Simulation summary

At the B3LYP-D4/C-PCM with no outer waters level, [Zr(C$_{3}$H$_{2}$O$_{4}$)(OH)(H$_{2}$O)$_{4}$]⁺(aq) (distorted pentagonal bipyramidal, singlet, ligand bound by 2 carboxyl O; ligand, in any protonation state: malonate) shows a highest harmonic vibrational frequency of 3860 cm^-1.

At the r2SCAN on rescaled PBEsol geometries level, cleavage through a sheet of Ca on Co sites in the (0001) plane of Co [P63/mmc] (4.78 Ca per nm² or 1 per 4 primitive cells of the plane, neutral cell, cut between atomic planes 1.98 Å apart) (remark: the same calculation in PBEsol missed its lab check) shows a change in relaxed ideal work of fracture per Ca atom (energy at the new surface minus that in the bulk, negative if embrittling) of -4.14 eV and a relative change in relaxed work of separation with respect to the pure crystal of -71.6 %.